With r²SCAN, we obtain for KBiHf2O6 [Pmm2] (uniaxially strained by +1.5% along [010]) a lattice constant a of 4.067 Å, a lattice constant b of 8.400 Å, a lattice constant c of 4.125 Å, a density of 8.261 g/cm³, a mean distance to the nearest neighbour of 2.145 Å and a shortest distance from Hf to its first shell of neighbours of 1.989 Å.
Calculations on Li4Zn4AsP3 [P-43m] with HSE06@PBE yield a calculated band gap of 1.70 eV.
Calculations on GaIn2BN4 [Pm] with PET-OMat-S (machine-learned potential) yield an energy of formation of -0.02 eV per atom.
With GGA-PBEsol, we obtain for TlBiS2 [R-3m] a calculated smallest direct gap of 0.382 eV. Experiment gives it a band gap of 0.4 eV.
With PET-OMat-S (machine-learned potential), we obtain for Hf6C5N [C2/m] an energy of formation of -1.19 eV per atom.
Calculations on WMoSi4 [P2] with PET-OMAD-S (machine-learned potential) yield a volume of 13.3 Å³ per atom.
Calculations on Ga5P2As2Sb [Cm] with PBEsol+D3(BJ) yield a hole mass (harmonic mean over directions) of 0.108 m_e.
Calculations on EuYIr2As4 [Immm] with PBE+U yield a net moment of 0.00 μB per atom.
With MEAM (force field), we obtain for L12 FePd3 [Pm-3m] (biaxially strained by +1.6% in the (110) plane) an energy relative to the unstrained cell of 5.323 meV/atom and a mean in-plane stress, positive in tension of 3.717 GPa.
With GGA-PBEsol, we obtain for KNaFeF4 [Amm2] an energy of formation of -2.33 eV per atom.
With MACE-MPA-0 (machine-learned potential), we obtain for GeTiN2 [R-3m] an energy of formation of -0.43 eV per atom.
With GGA-PBEsol, we obtain for SrLa2P2Cl2 [Cc] (biaxially strained by +0.5% in the (001) plane) a volume of 25.7 Å³ per atom.